tetragonal PbZrBa$_{2}$O$_{6}$ in P4/mmm, No. 123, on the lattice of Ba2ZrTiO6
functional: PBE
mean electron effective mass: 0.24 m_e

tetragonal TiZrN$_{2}$ in P4/mmm, No. 123, -2.4% biaxial strain in the (001) plane, other dimensions held
functional: PET-OMAD-S (machine-learned potential)
energy relative to the unstrained cell: 28.15 meV/atom
mean in-plane stress, positive in tension: -18.76 GPa